DFT results

## VOBr, 2D sheet, biaxial in-plane strain ε = +2%
PET-OMat-S (machine-learned potential) results
total energy per atom referenced to zero strain: 6.942 meV/atom
average in-plane stress (tensile positive): 2.487 N/m